Computed values

With DFT-LDA, we obtain for CoLaSb2 (P4/nmm) a bulk modulus K of 83 GPa.

With anisotropic Eliashberg theory in PBEsol, we obtain for CNTh2 (R-3m) a superconducting critical temperature Tc (anisotropic Migdal–Eliashberg) of 2.0 K.

With r2SCAN meta-GGA, we obtain for the (11-20) surface of KGa3Al2SnP6 (P63mc) a workfunction of 4.57 eV.

Calculations on Cl3O3Ta2 (Cmmm) with HSE06 hybrid DFT yield a theoretical bandgap of 0.77 eV.

With r2SCAN meta-GGA, we obtain for the Cu6Pt (11-20) surface (R-3m) a surface energy γ of 1.61 J/m².

Calculations on Cu2MgS3SeSi (Cm) with HSE06 hybrid DFT yield a ΔHf of -0.81 eV per atom.

Calculations on CdNiO2 (R-3m) with r²SCAN+U yield a ΔHf of -1.21 eV per atom.

Calculations on AgSbTe (C2/m) with r²SCAN+rVV10 yield a net magnetic moment μ of 0.00 μB per atom.

Calculations on the Fe9InLaPt3Sb36Sr (10-11) surface (P3) (non-spin-polarized) with r2SCAN meta-GGA (remark: may be polar) yield a surface energy γ of 1.01 J/m².

Calculations on LiLuF4 (LLF) (I41/amd) with r2SCAN meta-GGA yield a density ρ of 5.67 g cm⁻³ and a cohesive energy of 5.55 eV per atom. When LiLuF4 (scheelite, I41/a) is measured, the density is 6.19 g/cm³ (single crystal).

With HSE06 hybrid DFT, we obtain for Ga2H6Sr (Pa-3) a theoretical lowest direct bandgap of 4.46 eV, a density ρ of 3.29 g cm⁻³ and an energy above the lowest-energy combination of other phases of 84 meV per atom.

With r2SCAN meta-GGA, we obtain for VFe4CoSi2 (R3m) a ΔHf of -0.31 eV per atom.

Calculations on the BC2Pr2 (211) surface (I4/mmm) with r2SCAN meta-GGA yield a surface energy γ of 1.15 J/m².

Calculations on AsGaGeO2Y2Zn (R3m) with HSE06 hybrid DFT yield a minimum vertical separation between the two lowest conduction bands near the CBM (HSE06, up to 5 eV) of 0.46 eV and a HSE06 limited electron DOS mass of 0.38 m_e.

With a model fitted to full electron-phonon transport (PBEsol, on bands fitted to HSE06's), we obtain for AgPo2Tm (P-3m1) (carriers: holes) a maximum p-type power factor of 22 μW/(cm K²).

Calculations on ZnAs2 (zinc diarsenide) (P21/c) with HSE06 hybrid DFT yield a theoretical lowest direct bandgap of 0.91 eV. Experiment gives ZnAs2 (P21/c) a band gap of 0.9 eV (298 K).

Calculations on HoSe2Tl (R-3m) with r²SCAN+rVV10 yield a cell volume per atom of 28.3 Å³/atom.

With r²SCAN with independent particles and r²SCAN's gap, at long wavelengths, we obtain for CaLiLuMg13SSe15 (R3m) (gap: own, wavelength: 850, thickness: 500) a long-wavelength refractive index (IPA) of 2.45 and an independent-particle birefringence Δn in the long-wavelength limit of 0.028.

Calculations on Bi6O12Pb (P1) with r2SCAN meta-GGA yield a bulk modulus K of 100 GPa.

With G0W0 with spin-orbit coupling, we obtain for Ga3KP4Zn (R3m) a theoretical bandgap of 1.27 eV.

With HSE06 hybrid DFT, we obtain for Al2O3 (Cmc21) a ΔHf of -3.08 eV per atom. Experiment gives Al2O3 (phase not stated) a formation enthalpy of -1676 kJ/mol, or -3.474 eV/atom (298.15 K).

Calculations on AgBiO2 (Pc) with optB86b-vdW yield a density ρ of 8.75 g cm⁻³.

Calculations on B2BeS4 (I-4) (temperature: 300, grain: 20) with Boltzmann equation in the hybrid HSE06 yield an average κL at room temperature (HSE06, BTE) of 63.16 W/(m K), a lattice contribution to the thermal conductivity at room temperature, minimized over direction (Boltzmann equation, HSE06 hybrid functional) of 56.18 W/(m K), a HSE06 Boltzmann-transport lattice thermal conductivity anisotropy (highest/lowest direction) at room temperature of 1.37, a mean frequency-normalised phonon linewidth at room temperature from HSE06 Boltzmann transport of 0.33 %, a κC/(κP + κC) at room temperature (phonon BTE, HSE06) of 0.18 % and an average lattice thermal conductivity at room temperature for a grain size of 20 nm (HSE06) of 10.3 W/(m K).

Calculations on B4O12Si3 (F-43c) with HSE06 hybrid DFT yield a theoretical lowest direct bandgap of 8.09 eV.